Simulation summary

low-density a-InGaZnO4 model with ρ = 4.75 g·cm⁻³, O atom (bonded to 2 In and 1 Ga; 2.79 Å from the defect) at interstitial H (charge -1; as H on metal; nearest metals Ga at 1.6 Å, In at 2.3 Å, Zn at 2.7 Å, Ga at 3.0 Å and Ga at 3.0 Å) / HSE06 on r²SCAN geometries (remark: such values missed their lab check; a learned potential made the glass; usually not the lowest form at this charge; includes a lasting rearrangement of the glass) / ¹⁷O quadrupole coupling C_Q (eQV_zz/h): 5.13 MHz
amorphous In-Ga-Zn oxide (In:Ga:Zn = 2:2:1), O atom (bonded to 2 In and 1 Zn at 1.89 to 2.06 Å), defect-free, quenched sample 6 / r²SCAN (remark: such values missed their lab check; a learned potential made the glass) / ¹⁷O quadrupole coupling C_Q (eQV_zz/h): 5.45 MHz / electric-field-gradient (EFG) asymmetry η: 0.59
amorphous In-Ga-Zn oxide (In:Ga:Zn = 3:1:2), O atom (bonded to 3 In and 1 Zn at 1.93 to 2.30 Å), defect-free, quenched sample 1 / LAK on r²SCAN geometries (remark: such values missed their lab check; a learned potential made the glass; the sign means little, as η is near 1) / ¹⁷O quadrupole coupling C_Q (eQV_zz/h): 1.93 MHz
amorphous phase of In-Ga-Zn-O with 2:1:2 cation stoichiometry, O atom (bonded to 1 In, 1 Ga and 1 Zn; 3.86 Å from the defect) at interstitial H (charge -1; as a hydroxyl; nearest metals Zn at 2.5 Å, In at 2.6 Å, Ga at 2.6 Å, Zn at 2.6 Å and Zn at 2.7 Å) / HSE06 on r²SCAN geometries (remark: such values missed their lab check; a learned potential made the glass; it may ionize in a larger cell; metals trap two of the electrons, and in HSE06 such forms are almost never as stable as charge +1) / ¹⁷O quadrupole coupling C_Q (eQV_zz/h): 3.25 MHz
amorphous phase of In-Ga-Zn-O with 1:1:2 cation stoichiometry, O atom (bonded to 1 In, 1 Ga and 1 Zn at 1.88 to 2.10 Å), defect-free, quenched sample 1 / HSE06 on r²SCAN geometries (remark: such values missed their lab check; a learned potential made the glass) / ¹⁷O quadrupole coupling C_Q (eQV_zz/h): 3.21 MHz
amorphous phase of In-Ga-Zn-O with 4:2:3 cation stoichiometry, O atom (bonded to 1 In, 1 Ga and 1 Zn; 3.57 Å from the defect) at interstitial H (charge +1; as a hydroxyl; nearest metals Ga at 2.4 Å, In at 2.7 Å, Ga at 2.8 Å, In at 2.8 Å and In at 2.8 Å) / r²SCAN (remark: such values missed their lab check; a learned potential made the glass) / ¹⁷O quadrupole coupling C_Q (eQV_zz/h): 5.60 MHz / electric-field-gradient (EFG) asymmetry η: 0.50
amorphous In-Ga-Zn oxide (In:Ga:Zn = 1:3:6), O atom (bonded to 1 Ga and 2 Zn at 1.80 to 1.90 Å), defect-free, quenched sample 3 / r²SCAN with semicore states (remark: such values missed their lab check; a learned potential made the glass) / ¹⁷O quadrupole coupling C_Q (eQV_zz/h): 3.99 MHz
amorphous In-Ga oxide (In:Ga = 1:1), O atom (bonded to 2 In and 1 Ga at 1.83 to 2.17 Å), defect-free, quenched sample 3 / HSE06 on r²SCAN geometries (remark: such values missed their lab check; a learned potential made the glass) / ¹⁷O quadrupole coupling C_Q (eQV_zz/h): 5.06 MHz